DFT results

Q: What does PBEsol give for BiTaO4 (space group P-1)?
A: The mean high-frequency relative permittivity is 6.299 and the mean long-wavelength refractive index is 2.510.

Q: What does PBEsol give for AcNaPb2SSe3 (space group Immm) (remark: doubtful)?
A: The mean high-frequency relative permittivity is 12.85 and the mean long-wavelength refractive index is 3.584.

Q: What does r2SCAN+D4 give for BrClCuLi4N (space group Imm2)?
A: The mean high-frequency relative permittivity is 4.069 and the mean long-wavelength refractive index is 2.017.

Task: estimate the AM05 result for N4O2TiZr3 (space group Amm2).
Answer: mean high-frequency relative permittivity 6.671 and mean long-wavelength refractive index 2.583

Q: What does PBEsol give for S2Se3TeZn6 (space group P1)?
A: The mean high-frequency relative permittivity is 7.330 and the mean long-wavelength refractive index is 2.707.

Task: estimate the HLE16 result for BiInO6SbY (space group R3) (at a pressure of 2 GPa).
Answer: mean high-frequency relative permittivity 4.094, mean long-wavelength refractive index 2.023 and birefringence (n_e − n_o) -0.084

Q: What does r²SCAN give for BaO6SrTaTl (space group F-43m)?
A: The mean high-frequency relative permittivity is 4.649, the mean long-wavelength refractive index is 2.156 and the birefringence (n_e − n_o) is 0.000.

Q: What does PBEsol give for HgMg2S4Zn (space group P3m1) (at a pressure of 2 GPa) (remark: doubtful)?
A: The mean high-frequency relative permittivity is 5.689 and the mean long-wavelength refractive index is 2.385.

Q: What does PBEsol give for Be2Cd2Te5Zn (space group R3m) (remark: doubtful)?
A: The mean high-frequency relative permittivity is 8.436 and the mean long-wavelength refractive index is 2.905.

Task: estimate the PBEsol result for AsBa4P3Zn2 (space group Cm) (remark: doubtful).
Answer: mean high-frequency relative permittivity 10.43 and mean long-wavelength refractive index 3.230

Q: What does r²SCAN give for AuCsSe3 (space group C2/c)?
A: The mean high-frequency relative permittivity is 5.951 and the mean long-wavelength refractive index is 2.439.

Task: estimate the r2SCAN+D3(BJ) result for CdMg2O3 (space group P3m1).
Answer: mean high-frequency relative permittivity 3.557 and mean long-wavelength refractive index 1.886

Task: estimate the LDA result for MgTe (space group P42/mnm) (at a pressure of 1 GPa).
Answer: mean high-frequency relative permittivity 5.414, mean long-wavelength refractive index 2.327 and birefringence (n_e − n_o) 0.000

Task: estimate the r²SCAN result for AsMg2P2SbSi2 (space group P1) (remark: doubtful).
Answer: mean high-frequency relative permittivity 9.022 and mean long-wavelength refractive index 3.004

Task: estimate the PBEsol+U result for LiS3V (space group Cm).
Answer: mean high-frequency relative permittivity 6.115 and mean long-wavelength refractive index 2.473

Task: estimate the PBEsol result for ScIn2AlN4 (space group Cmmm) (remark: doubtful).
Answer: mean high-frequency relative permittivity 8.684 and mean long-wavelength refractive index 2.947

Task: estimate the GAM result for AlAs4Ga5P2 (space group R3) (remark: doubtful).
Answer: mean high-frequency relative permittivity 11.20 and mean long-wavelength refractive index 3.347

Q: What does PBEsol give for ClSbSr4Te2 (space group I4/mmm) (remark: doubtful)?
A: The mean high-frequency relative permittivity is 6.669 and the mean long-wavelength refractive index is 2.583.

Task: estimate the r2SCAN+D4 result for BAl2N3 (space group Cc) (+2% biaxial strain in the (100) plane).
Answer: mean high-frequency relative permittivity 4.534 and mean long-wavelength refractive index 2.129

Q: What does r²SCAN give for MgS6V2 (space group C2/m) (+1.5% (001) biaxial strain) (remark: doubtful)?
A: The mean high-frequency relative permittivity is 8.948 and the mean long-wavelength refractive index is 2.991.

Task: estimate the BLYP result for O3Sr (space group Aea2) (sheared by +4.5% between the [100] and [010] axes).
Answer: mean high-frequency relative permittivity 2.988 and mean long-wavelength refractive index 1.728

Task: estimate the LDA result for NaLi3Br4 (space group Pm-3m).
Answer: mean high-frequency relative permittivity 3.474, mean long-wavelength refractive index 1.864 and birefringence (n_e − n_o) 0.000

Q: What does PBEsol give for Y3Sc2InN6 (space group C2/m) (+3.6% uniaxial strain along [010], other dimensions held) (remark: doubtful)?
A: The mean high-frequency relative permittivity is 10.32 and the mean long-wavelength refractive index is 3.212.

Task: estimate the SG4 result for Sr3SiO5 (space group I4/mcm).
Answer: mean high-frequency relative permittivity 3.538, mean long-wavelength refractive index 1.881 and birefringence (n_e − n_o) -0.002
Experimentally, Sr3SiO5 (P4/ncc) has a refractive index of 1.795 (at 589 nm, greatest principal value).